Simulation summary

We ran r²SCAN on LiNbO3-type magnesium metatitanate (#161) (temperature: 600) and found that its τ_4ph⁻¹/τ_tot⁻¹ for heat-carrying modes (r2SCAN-BTE, T = 600 K) is 9 % and its phonon mean-free-path at a normalised accumulated thermal conductivity of 0.5 at 600 K (Peierls–Boltzmann equation, r²SCAN) is 12.3 nm.